Calculated properties

At the r2SCAN molecular dynamics level, one impact of a neutral 25 eV Br atom on bare Si(100)-p(2×2) surface with asymmetric dimers (incident along the normal, aimed at a point 0.1 Å from the highest Si atom, on a line that passes 0.10 Å from Si at the top and 1.82 Å from Si 1.4 Å below the top, slab at 0 K) (remark: one trajectory, not a mean) shows a max. Br depth relative to the highest host atom (positive below, negative above) of 2.05 angstrom, a nearest approach of the impinging particle to any silicon atom of 1.60 angstrom and a highest recoil energy among the slab's silicon atoms of 19.06 eV.